compound, symmetry, system, functional, result
Rb4Cu8ScGa11O24, P2/m, -, DFT-r2SCAN, shear modulus 61 GPa; Young's modulus 161 GPa
As₂MgZn₂ (101̄1) surface, P3̄m1, -, DFT-r2SCAN, ionization energy 4.27 eV
CuGa₂In₂O₇, P6₃/mmc, -, DFT-r2SCAN, volume 11.7 Å³/atom
CmZrO₄ (110) surface, Fd3̄m, on: anion, DFT-r2SCAN, adsorption energy of H on an anion -1.22 eV
Ba₇Br₄₈Ca₁₆Cu, Cm, -, r²SCAN0, energy of formation -2.37 eV/atom
Hf₇N₁₀Sc, Pm, -, DFT-r2SCAN, net moment 0.00 μB/atom
Ti6InGa, Pm-3, (321) surface, DFT-PBEsol, surface energy 2.08 J/m2
9R-BaO₃Si, -, -, DFT-r2SCAN, bulk modulus 149 GPa
Al₂BGa₃La₆O₂₄Sc₄, C2, -, DFT-HSE06, net moment 0.00 μB/atom
As₁₆Ga₁₅Sb, I4̄3m, -, DFT-r2SCAN, theoretical band gap 0.00 eV
Cd₆InMg₁₁S₁₂Se₆, P1, -, DFT-r2SCAN, volume 24.9 Å³/atom
OsSbTe, P2₁/c, -, r²SCAN+rVV10, bulk modulus 132 GPa
ReIrSi2, P21, -, DFT-r2SCAN, bulk modulus 206 GPa
C₄Hf₃Sc, Pm3̄m, -, the RPA on the rivals' mixture (on r²SCAN's orbitals), energy above the rivals' mixture by the RPA 45 meV per atom
EuIIn₁₅Se₁₆Te₇, P1, -, r²SCAN+rVV10, volume 34.1 Å³/atom
HfO₆Pb₂Sn, R3, -, DFT-HSE06, volume 14.0 Å³/atom